Calculated properties

[RPBE//r²SCAN+rVV10] clean Ge(001)-(2×1) apart from the reaction site, reaction SnH2* → SnH* + H* (decomposition of an adsorbed fragment; the group's H moves to a surface Ge atom that is bonded to its site) bridging neighbouring atoms of two dimers in one row (Ge and Ge), A = 2.56 nm² per surface cell (remark: r2SCAN+rVV10 missed its lab check on barriers; a state with two lone dangling bonds may have a lower, spin-polarized form; the surface rearranged as it relaxed): E_a = 0.63 eV, energy barrier of the reverse step = 1.30 eV
[r²SCAN+rVV10] α-quartz SiO2(0001) with 9.7 F per nm², etch step (*O)SiF3 + Cl(g) → *O• + SiClF3(g) (Cl• breaking the last Si-O back bond, from the Si side; once the site has reacted with 1 HF), 1.44 nm² cell (remark: this method missed its lab check on barriers; semilocal DFT tends to lower or remove radicals' barriers): energy barrier from the adsorbed state = 1.32 eV, E_a,rev (from the adsorbed products) = 0.28 eV, highest overall barrier between any state and a later state, with the desorption step counted = 1.54 eV
[HSE06-D3(BJ)//r²SCAN+rVV10 with a CCSD(T) cluster correction] β-Si3N4 (0001) slab, Si-H coverage 6.0 nm⁻² and NH coverage 6.0 nm⁻², etch step (*N)2(*NH)SiH + HF(g) + HF(g) → (*N)2(*NH)SiF + HF(g) + H2(g) (HF replacing H, with a second HF as the proton's relay), simulation cell of 1.50 nm² (remark: r2SCAN+rVV10 missed its lab check on barriers): activation energy E_a with respect to the adsorbed reactant state = 1.92 eV, E(TS) − E(separated reactants) = 1.12 eV, reverse barrier height measured from the adsorbed product state = 3.05 eV
[r²SCAN+rVV10] Si(100)-(2×1), with one F on each dimer atom, etch step (*Si)2SiF2 + Br(g) → (*Si)SiBrF2 + *Si• (Br• breaking the Si-Si back bond; once the site has reacted with 1 F2), 1.18 nm² cell (remark: this method missed its lab check on barriers; no saddle was found; semilocal DFT tends to lower or remove radicals' barriers; the path was followed in a higher electronic state): activation barrier relative to the initial state = 0.00 eV
[HSE06-D3(BJ)//r²SCAN+rVV10] otherwise clean Si(001)-2×1, with its top layer of Ge, reaction SbH* → Sb* + H* (decomposition of an adsorbed fragment; the group's H moves to a surface Ge atom that is two bonds from its site) bridging the two atoms of one dimer (Ge and Ge), 2.36 nm² cell (remark: r2SCAN+rVV10 missed its lab check on barriers; a spin crossing wasn't calculated; the path was followed in a higher electronic state): E_a = 0.85 eV, E_a (reverse) = 0.84 eV